Compound	Space group	System	Functional	Remark	Result
Y2ZnIn	-	(110) film, about 8 Å thick	HSE06	-	electron work function 3.76 eV
CoPd2	C2/m	(001) surface, 17.8 Å film	HSE03	-	DOS within ~0.2 eV of E_F 0.303 states/eV per atom; degree of spin polarisation around E_F -30.46 %; highest spin magnetic moment among all atomic sites 2.443 μB
La3FeC3	No. 63	(001) facet, 13.6 Å thick film	HSE03	-	net spin moment 0.28 Bohr magnetons per atom
Sc6ZnBi2	No. 189	(10-10) facet, 13.5 Å thick film	BEEF-vdW	doubtful: it includes the strain energy of another functional's geometry	surface energy γ 1.00 J/m2
Zr4TiZn	No. 65	neutral Zr vacancy (site 1 of 2), calculated in a cell of 36 atoms	HSE06	-	DOS within ~0.4 eV of E_F 0.960 states/eV per atom
Ba3MgAg2	P4/mmm	(110) surface, 5.7 Å film	HSE06	doubtful: it includes the strain energy of another functional's geometry	surface energy γ 0.34 J/m2
Ti4NbGa3	I4/mcm	(101) surface, 11.2 Å film	HSE06	-	electron work function 3.94 eV
SrZnO2	No. 33	-	MACE-MPA-0 (machine-learned potential)	-	bulk modulus K 76 GPa